Simulation summary

compound; symmetry; case; functional; remark; result
HfZrO₄; Pc; lanthanum substituting for hafnium (La_Hf), total magnetic moment 1 μB for q = 0 and 0 μB for q = -1; r2SCAN + one-dimensional multiphonon theory with HSE06 coupling; "the same atoms are lower as another defect; the host also self-traps holes; from an extrapolated curve; such values missed their lab check badly, and real capture can be far faster"; hole capture cross section by direct multiphonon emission at 300 K for the defect in charge state -1 4.3e-15 cm²
wurtzite AlN; P63mc; P on N's site, net spin 1 μB at charge +1 and 0 μB at charge 0; HISS + one-dimensional multiphonon theory with HSE06 coupling; "from an extrapolated curve; depends on where the coupling is taken; such values missed their lab check badly, and real capture can be far faster"; hole capture cross section by direct multiphonon emission at 300 K for the defect in charge state 0 6.9e-15 cm²
anatase TiO₂; -; vanadium substituting for titanium, total magnetic moment 1 μB for q = +2 and 0 μB for q = +1; HISS + one-dimensional multiphonon theory with HSE06 coupling; "the same atoms are lower as another defect; other routes probably dominate; such values missed their lab check badly, and real capture can be far faster"; direct multiphonon electron capture cross-section at 300 K, charge state +2 5.1e-19 cm²
4H-SiC; -; complex of a silicon-on-carbon antisite and an interstitial fluorine atom (Si_C–Fᵢ), k-type C site, M = 1 μB (q = +2), M = 0 μB (q = +1), metastable structure at q = +1; DD-r2SCAN + one-dimensional multiphonon theory with HSE06 coupling; "one charge is never the lowest (negative U); the carrier changes its orbital on the way; from an extrapolated curve; other routes probably dominate; such values missed their lab check badly, and real capture can be far faster"; direct multiphonon electron capture cross-section at 300 K, charge state +2 6e-24 cm²
monoclinic HfO2; P21/c; vacancy of O next to interstitial H, on the O site with 3 Hf neighbours at a mean 2.08 Å, net spin 1 μB at charge +2 and 0 μB at charge +1, in a metastable form at charge +2; DD-r2SCAN + one-dimensional multiphonon theory with HSE06 coupling; "one charge is never the lowest (negative U); the pair isn't bound at some charges; the carrier changes its orbital on the way; the host also self-traps holes; from an extrapolated curve; such values missed their lab check badly, and real capture can be far faster"; hole capture cross section by direct multiphonon emission at 300 K for the defect in charge state +1 1.5e-17 cm²
MgO; Fm3̄m; iron substituting for magnesium (Fe_Mg), total magnetic moment 4 μB for q = 0 and 3 μB for q = -1; DD-r2SCAN + one-dimensional multiphonon theory with HSE06 coupling; "other routes probably dominate; such values missed their lab check badly, and real capture can be far faster"; direct multiphonon electron capture cross-section at 300 K, charge state 0 1.8e-19 cm²
rutile SnO₂; P4₂/mnm; iridium substituting for tin (Ir_Sn), total magnetic moment 1 μB for q = +2 and 2 μB for q = +1; r2SCAN + one-dimensional multiphonon theory with HSE06 coupling; "one charge would lose its carrier to a band; other routes probably dominate; such values missed their lab check badly, and real capture can be far faster"; direct multiphonon electron capture cross-section at 300 K, charge state +2 3.3e-22 cm²
monoclinic Ga₂O₃; -; complex of lithium substituting for gallium and an oxygen vacancy (Li_Ga–V_O), Ga site: 4-fold O coordination, mean distance 1.84 Å, O site: 3-fold Ga coordination, mean distance 1.91 Å, net moment 1 μB (q = +1) and 0 μB (q = 0); r2SCAN + one-dimensional multiphonon theory with HSE06 coupling; "the host also self-traps holes; from an extrapolated curve; such values missed their lab check badly, and real capture can be far faster"; hole capture cross section by direct multiphonon emission at 300 K for the defect in charge state 0 4e-16 cm²
wurtzite GaN; P63mc; P on N's site next to interstitial H, net spin 1 μB at charge 0 and 0 μB at charge -1, in a metastable form at charge -1; HSE06 + one-dimensional multiphonon theory; "one charge is never the lowest (negative U); other routes probably dominate; depends on where the coupling is taken; such values missed their lab check badly, and real capture can be far faster"; "hole capture cross section by direct multiphonon emission at 300 K for the defect in charge state -1 1.8e-20 cm²; hole capture cross section by direct multiphonon emission at 150 K for the defect in charge state -1 1.5e-20 cm²; hole capture cross section by direct multiphonon emission at 450 K for the defect in charge state -1 4.5e-20 cm²; direct multiphonon rate coefficient for hole capture at T = 300 K into the defect with initial charge q = -1 1.8e-13 cm³/s; thermal activation energy of σp near 300 K, hole capture by the defect in charge state -1 0.04 eV"
monoclinic ZrO2; P21/c; Sr on Zr's site, net spin 1 μB at charge +1 and 0 μB at charge 0; DD-r2SCAN + one-dimensional multiphonon theory with HSE06 coupling; "the same atoms are lower as another defect; the host also self-traps holes; from an extrapolated curve; near or past the s-wave limit, so it only shows fast capture; such values missed their lab check badly, and real capture can be far faster"; hole capture cross section by direct multiphonon emission at 300 K for the defect in charge state 0 2.1e-14 cm²
diamond-cubic Ge; Fd-3m; C on Ge's site next to S on Ge's site, net spin 1 μB at charge +1 and 0 μB at charge 0; DD-r2SCAN + one-dimensional multiphonon theory with HSE06 coupling; "other routes probably dominate; such values missed their lab check badly, and real capture can be far faster"; direct multiphonon electron capture cross-section at 300 K, charge state +1 4.7e-18 cm²
tetragonal GeO₂; -; iron substituting for germanium (Fe_Ge), N↑ − N↓ equivalent to 4 μB at q = 0 and 5 μB at q = -1, higher-lying local minimum at q = 0; DD-r2SCAN + one-dimensional multiphonon theory with HSE06 coupling; "from an extrapolated curve; other routes probably dominate; such values missed their lab check badly, and real capture can be far faster"; hole capture cross section by direct multiphonon emission at 300 K for the defect in charge state -1 2.3e-21 cm²